The band of the bend of OH bonded to two Zn (the lower in wavenumber of 2 such; one mode per cell) at the reacting site after the step O-HfCl3* + H2O → O-HfCl2(OH)* + HCl (earlier: HfCl4 binds at O-H and loses Cl as HCl) on amorphous InGaZnO4 with a surface OH density of 6.9 nm⁻² (supercell cross-section 1.2 nm²) was studied in rev-vdW-DF2 (remark: not checked against measurements; one small patch, and a learned potential made the glass; other bonds also changed, which the equation doesn't show; the product may have lower forms; less sure, as it couples to atoms that were held), where its infrared band strength per cell for out-of-plane polarisation equals 0.7 km/mol.

The Be-Hf pair (Be_Ga–Hf_Ga) in monoclinic Ga2O3 (most stable geometry for each charge state) was studied in HSE06 (remark: its two charges lie on unlike sites or axes; not checked against measurements), where its ε(1+/0) − Ev equals 0.74 eV, its ∂(ε(+1/0) − E_VBM)/∂P equals -15 meV/GPa and its linear pressure coefficient of E_CBM − ε(+1/0) equals 61 meV/GPa.

a V_O carrying 2 extra H atoms near the Al2O3/GaN(0001) heterointerface (0.8 Å inside the a-Al2O3 layer, measured from interface 1 with the Ga-face (0001) of GaN) was studied in TASK (remark: one site in one model; one charge is only metastable; the passivant doesn't stay bonded at the defect; the same calculation in HSE06 missed its lab check), where its E(+3/+2) − EV, with EV of GaN equals -0.91 eV.

The reaction Si-O + H2 → Si-H + H-O of one molecule with one Si-O bond in a-Zn2SiO4 (breaking one 1.65 Å bond picked to give a low-energy product, where the target Si has 4 bonds to O and the outgoing O has 1 to Si and 2 to Zn, the breaking one meeting the others at 91° and 111°) was studied in r²SCAN on r²SCAN+rVV10 geometries (remark: barely checked against measurements; a learned potential made the glass; other bonds change too; probably about 0.2 eV too low, to judge by coupled cluster on molecules; the search is unsure in glasses with a metal; reducing the cations instead may be far more favourable), where its energy of the transition state with respect to the separated reactants (free molecule and glass) equals 2.17 eV and its barrier height from the molecule's lowest-energy configuration adjacent to the bond equals 1.88 eV.

An In atom (bonded to 4 O; to 5 O without the defect; 3.67 Å from the defect) at an O vacancy holding one H (charge -1; as H on metal; the missing O was bonded to 1 In and 2 Ga; nearest metals In at 1.8 Å, Ga at 1.8 Å, Ga at 2.4 Å, Ga at 3.2 Å and Ga at 3.3 Å) in amorphous In-Ga-Zn oxide (In:Ga:Zn = 1:4:1) was studied in HSE06 on r²SCAN geometries (remark: such values missed their lab check, which had only other elements; a learned potential made the glass; metals trap two of the electrons, and in HSE06 such forms are almost never as stable as charge +1), where its ¹¹⁵In quadrupolar coupling constant C_Q equals 393 MHz.

an extra Rh atom in amorphous Si4O5N2 (mean over cells' lowest sites) was studied in HSE06 on r²SCAN geometries (remark: not checked against measurements; a learned potential made the glass; an electronic state is unsure), where its ε(2+/1+) − Ev equals 0.47 eV.

Within r2SCAN, an In atom (bonded to 5 O; 3.08 Å from the defect) at interstitial H (charge -1; as a hydroxyl; nearest metals Zn at 2.5 Å, Zn at 2.5 Å, In at 2.6 Å, In at 2.9 Å and In at 3.1 Å) in amorphous In-Zn mixed oxide with a molar In-to-Zn ratio of 1:1 (remark: such values missed their lab check, which had only other elements; a learned potential made the glass; it may ionize in a larger cell; metals trap two of the electrons, and in HSE06 such forms are almost never as stable as charge +1; includes a lasting rearrangement of the glass) is found to have a ¹¹⁵In quadrupolar coupling constant C_Q of 241 MHz and a ηQ of 0.34.

Within r2SCAN, Cl on C's site next to P on C's site in 4H-SiC in P63mc (4H polytype, charge 0, Cs symmetry, local vibrational mode: the 3rd highest of 3, in a phonon gap) (remark: its lab check passed, but had no case like this) is found to have an ω_harm of 649 cm⁻¹.

Within DD-RSH-CAM, a La atom occupying an Al lattice site (La_Al) in Ga3AlP4 in No. 215 (ordered alloy) is found to have a shortest La–P separation, defect charge +1 of 2.71 Å, an off-center displacement of La (charge state +1) of 0.64 Å, a shortest La–P separation, defect charge 0 of 2.75 Å and an off-center displacement of La (charge state 0) of 0.10 Å.

Within rev-vdW-DF2, Al(N(CH3)2)Cl* → Al(N(CH3)2)* + Cl* on the Al/Ru-terminated RuAl(110) surface (remark: this method puts whole depositions too far uphill) is found to have a reaction energy at infinite separation of the adsorbed species of 0.25 eV.

A Mo atom occupying a Zr lattice site (Mo_Zr) in m-ZrO2 (charge -1, spin 3/2, about C1 symmetry, nucleus: Zr with 7 O at 2.06 to 2.27 Å, 3.18 Å from the atom with the most spin) was studied in HSE06 (remark: hardly checked against measurements for such a metal; the isotropic part lacks core polarization), where its axial hyperfine parameter b of ⁹¹Zr (defined by A∥ = a + 2b) equals -0.26 MHz.

the CH3CH2I* → C2H5* + I* step on Mo(110) with a PhCH3 precoverage of 1.1 nm⁻² (cell cross-section 1.75 nm^2) was studied in RPBE//rev-vdW-DF2 (remark: the clean surface's cell may differ in width; further bonds break past the saddle), where its transition-state energy relative to that on the clean surface, both referenced to the gas phase equals 0.06 eV.